Simulation summary

formula	symmetry	system	method	remark	result
β-Si3N4(0001) terminated with 6.0 NH2 and 6.0 NH groups per nm²	-	reaction N-Hf(C5H5)(NMe2)2* + NH3 → N-Hf(C5H5)(NH2)(NMe2)* + HNMe2 (co-reactant's ligand exchange; following N-H* + HfCp(NMe2)3 → N-Hf(C5H5)(NMe2)2* + HNMe2; the grafted Hf is bonded to one NH of the surface), 1.50 nm² cell	rev-vdW-DF2//r2SCAN+rVV10	r2SCAN+rVV10 missed its lab check on barriers	activation barrier (from the adsorbed state) 0.76 eV; transition-state energy (relative to the separated reactants) 0.45 eV; reverse barrier (from the adsorbed products) 0.31 eV; overall barrier (largest rise from any state to a later one, desorption included) 0.76 eV
diamond-cubic Ge	Fd-3m	vacancy of Ge next to a vacancy of Ge, at the measured lattice, charge -1, spin 1/2, about Cs symmetry, nucleus: Ge with 4 Ge at 2.45 to 2.50 Å, 2.5 Å from the atom with the most spin, mean of 2 alike, the lower in isotropic coupling's size of 2 such	r2SCAN on HSE06 geometries	this charge is never the stable one; may be spin-contaminated; the isotropic part lacks core polarization	isotropic ⁷³Ge hyperfine coupling a -3.62 MHz; axial ⁷³Ge hyperfine coupling b (A∥ = a + 2b) -1.06 MHz
alpha-Al2O3	R-3c	interstitial Ag	HSE06	a lower state may be missing; this method missed its lab check	lowest stable charge -1 e
amorphous WO3, OH coverage 4.1 nm⁻² (native WOx model)	-	bis(ethylcyclopentadienyl)ruthenium adsorbed on a full inhibitor layer of bis(dimethylamino)dimethylsilane (bound by SiMe2(NMe2)2 + 2 H* → SiC4H13N* + C2H7N; 2.0 per nm²), 1.46 nm² cell, gas at 10 Pa	transition-state theory on r2SCAN+rVV10	not checked against measurements; one patch of a glass that a learned potential made; with estimated vibrations	log10 of the equilibrium fractional coverage by the intact molecule, ignoring reactions (250 °C) -7.3